Simulation summary

HSE06 on r2SCAN+rVV10 geometries gives a free-standing (010) slab of nonpolar orthorhombic (Pbcn) HfO2 with 4 cation layers (indices based on a 4.9 × 5.7 × 5.2 Å unit cell, bare surfaces) (remark: not checked against measurements; the k-mesh can miss a band edge) an electron affinity (from the bulk band edge, mean of both faces) of 2.12 eV.
r²SCAN predicts that Nb solute atom at an Rh lattice site, coherent TB on (111), in rhodium in No. 225 (remark: this method missed its lab check) has a change in the fault energy per 1% of sites (estimated for a dilute random solution) of -8.9 mJ/m².
r2SCAN+rVV10 gives initially bare wurtzite ZnO(10-10) after substituting 2 Br for each of 3.0 O per nm² (cell area 1.34 nm²) (remark: a rebuilt layer, which a real surface needn't reach) a shift of the vacuum level from the unmodified surface (against the potential deep in the slab) of 0.61 eV.
transition-state theory on r2SCAN+rVV10 predicts that the reaction O-H* + HfCl4 → O-HfCl3* + HCl at a full inhibitor layer of aniline (bound by aniline + OH* → C6H6N* + H2O; 2.7 per nm²) on amorphous TiO2 with 4.1 OH per nm² (1.46 nm² cell, gas at 10 Pa) (remark: not checked against measurements; one patch of a glass that a learned potential made; with estimated vibrations) has a log10 of the prefactor of desorption of the gaseous product in s⁻¹ (250 °C) of 15.8.
PBE0-D3(BJ)//ωB97X-D3(BJ) predicts that the gas-phase dissociative electron attachment e⁻ + GeEtCl → GeCl + C2H5⁻ (remark: not checked against measurements) has a thermochemical threshold energy at 0 K of 2.86 eV.
r2SCAN+SOC + Boltzmann transport with a constant mean free path gives Zr4Al3 in No. 191 (after r2SCAN structural relaxation) (remark: the same calculation in r2SCAN missed its lab check; may not be converged) an apparent carrier density from the size of the mean Hall coefficient at 295 K of 2.01 ×10²² cm⁻³ and a Hall mobility at 295 K per nm of mean free path of 1.79 cm²/(V s).
r2SCAN+rVV10 gives the reaction O-H* + O-AlEt2* → (O)2AlEt* + C2H6 (later ligand exchange; following O-H* + AlEt3 → O-AlEt2* + C2H6; the grafted Al is bonded to one O and one OH of the surface) on amorphous SiO2 with an areal OH density of 4.1 groups/nm² (surface supercell of 1.45 nm²) (remark: one patch of a glass that a learned potential made) a H-C distance at the transition state (a bond that the reaction forms) of 1.79 Å, a O-H distance at the transition state (a bond that the reaction breaks) of 1.04 Å, a Al-C distance at the transition state (a bond that the reaction breaks) of 2.05 Å and a lower bound on the transition state's imaginary frequency of 171 cm-1.
r²SCAN predicts that C_Si at the (111) twin boundary of MnP-type NiSi (Si-site substitution, d = 1.6 Å from the GB plane, GB area per solute 1.14 nm²) (remark: not checked against measurements) has a segregation energy from a substitutional site in bulk NiSi (negative if bound) of 0.13 eV.
r2SCAN+rVV10 predicts that a surface Si atom (bonded to H and 2 Si, and to C of the adsorbate; 0.1 Å above the adsorbate-free surface's top heavy atom) beside reacted acetic acid (inserted into a surface Si-Si bond) on Si(100)-(2×1), with one H on each dimer atom (coverage 0.85 per nm²) (remark: other products may be lower) has a bond length Si-H of 1.50 Å, a shortest bond length Si-Si of 2.34 Å, a longest bond length Si-Si of 2.36 Å and a bond length Si-C (to the adsorbate) of 1.96 Å.
HSE06 ΔSCF on r2SCAN geometries predicts that a Zn atom (neighbours O at 1.95, 1.95, 1.98 and 2.02 Å; nearest metal In at 2.97 Å; 3.88 Å from the defect) at interstitial H (charge +1; as a hydroxyl; nearest metals Zn at 2.3 Å, Zn at 2.6 Å, Zn at 2.6 Å, Zn at 2.7 Å and Ga at 2.8 Å) in InGaZnO4 in the amorphous state (remark: not checked against measurements; a learned potential made the glass; without the cell's charged background, about 0.2 eV higher per unit of positive charge) has a core-level Zn 2p binding-energy shift (relative to its element's mean in the defect-free film) of 0.20 eV.
r2SCAN on r2SCAN+rVV10 geometries gives a C atom (bonded to 3 H and N; one of 6 alike) of intact adsorbed HfCp(NMe2)3 on adsorbate-free W(110) (coverage = 0.88/nm2) a Bader charge of C (ground state) of 0.30 e, a Bader charge of C (with the core hole, counting its charge) of -0.80 e, an adsorbate's gain of Bader electrons with the core hole (which overstates the charge transfer) of 0.60 and a range of the initial-state C 1s shifts over the like atoms (highest less lowest) of 0.45 eV.
harmonic transition-state theory on rev-vdW-DF2 predicts that the reaction TiCpCl2* + AlH3Cl* → TiHCpCl2* + AlH2Cl* on Al-terminated Al3Ti(110) (remark: this method missed its lab check on barriers; only an estimate, as no saddle converged) has a log10 of the forward rate constant in s⁻¹ (200 °C, per site at unit coverages) of 10.1, a log10 of the forward rate constant in s⁻¹ (300 °C, per site at unit coverages) of 10.7, a log10 of the forward rate constant in s⁻¹ (400 °C, per site at unit coverages) of 11.0 and a log10 of the backward rate constant in s⁻¹ (300 °C, per site at unit coverages) of 9.0.
ωB97M-V/SMD//B3LYP-D4 predicts that the second TS of Si-N bond scission by the HF2⁻ ion in aqueous solution (Si(OH)2F-NHSiH3 cluster model of silicon nitride) (3 further explicit waters, etchant at 1 mol/L, associative path; at this point: 2 H transfers) has a Si-N Wiberg bond order (bond to the leaving group) of 0.58, an intrinsic atomic orbital charge on the central Si of 1.92 e and an intrinsic atomic orbital charge on the leaving N of -1.07 e.
ωB97X-D3(BJ) gives gaseous SiClBr (name: bromochlorosilylene) a harmonic wavenumber (mode 1 of 3 in ascending order) of 167 cm-1, a harmonic wavenumber (mode 2 of 3 in ascending order) of 426 cm-1 and a harmonic wavenumber (mode 3 of 3 in ascending order) of 532 cm-1.
RPBE//rev-vdW-DF2 predicts that the SiH3SiH2* → SiH3* + SiH2* step on Si-terminated RhSi(011), MnP prototype, with b < a < c (remark: not checked against measurements; an adsorbate has partly split) has a reaction energy (each species adsorbed separately) of -0.39 eV.
r2SCAN+rVV10 predicts that cubic rocksalt (B1) AlN with magnesium and tantalum substituting 8.33% and 4.17% of the cations, respectively (cell and ions relaxed to zero stress, single Al42Mg4Ta2N48 SQS cell) has a volume per cation site of 17.00 Å³.
r2SCAN ΔSCF on r2SCAN+rVV10 geometries gives an O atom (in C4H13N2OZr; bonded to H and Zr, and to Zr of the surface) of the adsorbed product of the step O-Zr(NMe2)3* + H2O → O-Zr(NMe2)2(OH)* + HNMe2 (earlier: Zr(NMe2)4 binds at O-H and loses NMe2 as HNMe2) on hydroxylated monoclinic ZrO2(-111) surface (4.5 bridging OH/nm²) (coverage = 0.75/nm2) (remark: not checked against measurements; the product may have lower forms) a core-level O 1s binding-energy shift (relative to O bonded to 2 H in gaseous H2O) of -3.20 eV, an initial-state part of the O 1s shift (relative to O bonded to 2 H in gaseous H2O) of 0.15 eV and a final-state (screening) part of the O 1s shift (relative to O bonded to 2 H in gaseous H2O) of -3.35 eV.
r²SCAN gives an O atom (bonded to 1 Ga and 2 Zn; 2.83 Å from the defect) at interstitial H (charge -1; as H on metal; nearest metals Zn at 1.7 Å, Zn at 1.8 Å, Zn at 2.6 Å, Zn at 3.3 Å and Zn at 3.3 Å) in amorphous Ga-Zn-O with Ga:Zn = 1:5 (remark: not checked against measurements; a learned potential made the glass; usually not the lowest form at this charge; without the cell's charged background, about 0.2 eV higher per unit of positive charge; with the core hole its sign may differ) an initial-state O 1s binding-energy shift (relative to its element's mean in the defect-free film) of -0.41 eV and an initial-state O 1s binding-energy shift (relative to the same atom without the defect) of -0.20 eV.
RPBE//r2SCAN+rVV10 predicts that the reaction N-H* + SiMe(NMe2)3 → N-SiMe(NMe2)2* + HNMe2 (first ligand exchange) on β-Si3N4(0001), surface coverage 6.0 NH2 nm⁻² and 6.0 NH nm⁻² (surface supercell of 1.50 nm²) (remark: r2SCAN+rVV10 missed its lab check on barriers) has an activation barrier (from the adsorbed state) of 2.68 eV, a transition-state energy (relative to the separated reactants) of 3.13 eV, a reverse barrier (from the adsorbed products) of 2.45 eV and an overall barrier (largest rise from any state to a later one, desorption included) of 3.13 eV.
r²SCAN predicts that La-substituted wurtzite GaN (33.3% cation-site substitution) ((0001) film, -3% biaxial strain, one Ga32La16N48 SQS) (remark: not checked against measurements) has a longitudinal sound speed along c at open circuit of 5.62 km/s.
HSE06 gives a Si dangling bond (backed by two Si and one Ge, a centre of the Pb family) near the interface of SiO2 on pseudomorphic Si0.75Ge0.25(001) with the in-plane lattice constant of Si (0.9 Å into the Si0.75Ge0.25 from interface 1, total charge +1, reaction: Si-H + H in a bond of the channel → bare Si + H2) (remark: one path at one site in one model; this method missed its lab check) an energy of the transition state relative to the neutral dangling bond alone, H2 in the gas and a hole at the valence edge of Si0.75Ge0.25 of 0.87 eV and an energy of the final state relative to the neutral dangling bond alone, H2 in the gas and a hole at the valence edge of Si0.75Ge0.25 of 0.26 eV.
r2SCAN+rVV10 predicts that one gold atom on free-standing monolayer 1H-MoSe2 with a vacancy of one molybdenum and all its six selenium neighbours (where the atom settles on the sheet) has a Bader charge of Au of -0.65 e and a shortest Au-Mo distance of 2.99 Å.
r2SCAN-D4//PBE0-D3(BJ) gives the gas-phase reaction Cd(NEtMe)2 → CdH(NEtMe) + MeN=CHMe (remark: not checked against measurements) a reaction enthalpy at 298 K of 49.0 kJ/mol.
r²SCAN predicts that a Ga atom (bonded to 4 O at 1.79 to 1.89 Å) in amorphous indium gallium zinc oxide with an atomic ratio of In:Ga:Zn = 2:1:1 (quenched sample no. 5, free of defects) (remark: such values missed their lab check; a learned potential made the glass; the sign means little, as η is near 1) has a quadrupole coupling C_Q of ⁷¹Ga of 13.6 MHz and a field-gradient asymmetry η of 0.97.
HSE06 (partly with r2SCAN force constants) + T-matrix and Boltzmann transport gives the point defect Na_Ga in monoclinic gallium oxide (Ga_oct site, charge state -2, scattering by free carriers not included, isotropic average) (remark: the same calculation in r2SCAN missed its lab check on dopants that give free carriers; the defect's scattering is probably a little low) a lattice thermal conductivity at 300 K (1e17 defects/cm³) of 16.2 W/(m K), a lattice thermal conductivity at 300 K (1e18 defects/cm³) of 16.2 W/(m K), a lattice thermal conductivity at 300 K (1e19 defects/cm³) of 16.0 W/(m K), a lattice thermal conductivity at 300 K (1e20 defects/cm³) of 14.6 W/(m K) and a lattice thermal conductivity at 300 K (1e21 defects/cm³) of 9.41 W/(m K).
HISS predicts that a defect-free In-O bonding site near the interface of an a-SiO2 film on a-InGaZnO4 (model 2) (0.4 Å into the amorphous SiO2 from interface 1, total charge 0, reaction: In-O + H2O → In-OH + H-O) (remark: one path at one site in one model; the bonds that change differ from those named; an end point may not be fully relaxed; may include a change elsewhere in the stack; not checked against measurements) has a reverse barrier of 0.27 eV.
rev-vdW-DF2 predicts that adsorbed MoOCl3 on Mo(110) with preadsorbed Cl at 5.3 atoms/nm² (A = 1.12 nm²) (remark: the layer rearranges into a higher form than its reference, and a lower one may exist; it may split as it lands) has a shortest bond from adsorbate Mo to surface Mo of 2.31 Å, a shortest bond from adsorbate Cl to surface Mo of 2.47 Å, a shortest bond from adsorbate O to surface Mo of 2.02 Å, a longest Mo-Cl bond length within the adsorbate of 2.67 Å and a Mo-O bond length within the adsorbate of 1.98 Å.
r2SCAN+rVV10 gives CF2 on mono-H-terminated Ge(100)-(2×1), both dimer atoms carrying one H each (0.78 intact molecules per nm²) (remark: at best metastable, as a reacted form is lower in r2SCAN+rVV10) a deformation energy of the surface of 0.53 eV, a deformation energy of the adsorbate of 0.07 eV, an interaction energy of the deformed adsorbate and surface of -0.95 eV, a nonlocal dispersion term of the adsorption energy of -0.15 eV, a zero-point energy change on adsorption of 0.06 eV and a highest harmonic wavenumber of the adsorbate of 1172 cm-1.
B3LYP-D4/C-PCM gives transition state 1 in the aqueous-phase Y–O scission of the Y2O3 model cluster YF2(H2O)-OY(OH)2(H2O) by HF (3 further explicit waters, etchant at 1 mol/L, a path on which the metal first binds the new group; at this point: Y-F forms) a Y-O distance (bond to the leaving group) of 2.254 Å, a magnitude of the imaginary frequency of 111 cm-1, a Y-F distance (forming bond) of 2.966 Å and an angle between the forming bond and the bond to the leaving group of 76 degrees.
rev-vdW-DF2 gives breakdown of SiF(CH3)2 already adsorbed on ruthenium (0001) into SiFCH3* and CH3* a C-Si distance in the transition state (breaking bond) of 2.21 Å, a magnitude of the transition state's imaginary frequency (rigid slab) of 132 cm-1, a net Bader charge on the adsorbate in the transition state of 0.09 e and a zero-point correction to the forward barrier of -0.02 eV.
LAK gives an O vacancy in an W(110)-electrode stack of amorphous SiO2 holding 1.8 more O per nm² (amorphous SiO2 region, 3.8 Å away from the last atomic plane of the electrode at interface 2, bonded to 2×Si, 8.8×10¹³ cm⁻²) (remark: one site in one model; includes a wider rearrangement of the stack; only its sign was checked against measurements) a shift of the electron barrier (positive if the effective work function rises) of -0.01 eV.
LAK ΔSCF on r2SCAN geometries predicts that a Zn atom (neighbours O at 1.94, 1.97, 1.99 and 2.02 Å; nearest metal Ga at 2.86 Å; 2.21 Å from the defect) at interstitial H (charge +1; as a hydroxyl; nearest metals Zn at 2.2 Å, Zn at 2.4 Å, Zn at 2.4 Å, Ga at 2.6 Å and Zn at 2.8 Å) in amorphous indium gallium zinc oxide with an atomic ratio of In:Ga:Zn = 1:3:6 (remark: not checked against measurements; a learned potential made the glass; includes a lasting rearrangement of the glass; without the cell's charged background, about 0.2 eV higher per unit of positive charge) has a core-level Zn 2p binding-energy shift (relative to its element's mean in the defect-free film) of 0.54 eV.